{"formula": "Ti diffusion along the Σ7 (0001) twist grain boundary in hcp Ru", "xc": "DFT (PBEsol)", "remark": "the same calculation in r2SCAN missed its lab check", "Ti_Ru–V_Ru pair migration barrier along [3-1-20] [eV]": 2.14, "Ti_Ru–V_Ru pair migration barrier along [-15-40] [eV]": 2.14}